{"formula": "rhombohedral PbNiC2O6", "sg": "R-3m", "xc": "r2SCAN meta-GGA", "hole conductivity effective mass (directional harmonic mean) [m₀]": 3.208, "maximum spin magnetic moment on a single atom [μ_B]": 1.731}
{"formula": "CdTiO3", "sg": "I4/mcm", "xc": "HSE06 hybrid DFT", "remark": "doubtful", "hole conductivity effective mass (directional harmonic mean) [m₀]": 1.714}
{"formula": "rhombohedral Li2SiSO6", "sg": "R3", "xc": "DFT-LDA", "hole conductivity effective mass (directional harmonic mean) [m₀]": 3.051}
{"formula": "trigonal HfZr2S6", "sg": "P-3m1", "xc": "r2SCAN meta-GGA", "remark": "doubtful: the gap is so narrow that the bands may be inverted", "hole conductivity effective mass (directional harmonic mean) [m₀]": 0.246}
{"formula": "tetragonal MnGe4Se5", "sg": "I4", "xc": "PBEsol+U+SOC", "remark": "not the ground state; doubtful: the gap is so narrow that the bands may be inverted", "hole conductivity effective mass (directional harmonic mean) [m₀]": 0.117}
{"formula": "triclinic C2H7N3S2", "sg": "P-1", "case": "at p = 1 GPa", "xc": "SOGGA", "remark": "doubtful", "hole conductivity effective mass (directional harmonic mean) [m₀]": 4.015}
{"formula": "monoclinic In3AlP3As", "sg": "Cm", "case": "under biaxial strain of +1.2% in the (010) plane", "xc": "r2SCAN+D3(BJ)", "hole conductivity effective mass (directional harmonic mean) [m₀]": 0.204}
{"formula": "triclinic C4H6N4O3S2", "sg": "P-1", "case": "under biaxial strain of -0.5% in the (100) plane", "xc": "DFT-LDA", "remark": "doubtful", "hole conductivity effective mass (directional harmonic mean) [m₀]": 5.601}
{"formula": "AgAlTiSe4", "sg": "I-4", "xc": "SCAN+rVV10", "hole conductivity effective mass (directional harmonic mean) [m₀]": 1.135}
{"formula": "rhombohedral CdPb7Te8", "sg": "R3m", "xc": "DFT (PBEsol)", "remark": "doubtful: the gap is so narrow that the bands may be inverted", "hole conductivity effective mass (directional harmonic mean) [m₀]": 0.534}
{"formula": "monoclinic C4H9NO4Se", "sg": "Pc", "case": "at p = 1.5 GPa", "xc": "DFT-LDA", "hole conductivity effective mass (directional harmonic mean) [m₀]": 1.806}
{"formula": "tetragonal K2HgGeSe4", "sg": "I-42m", "xc": "TPSS", "remark": "doubtful", "hole conductivity effective mass (directional harmonic mean) [m₀]": 1.108}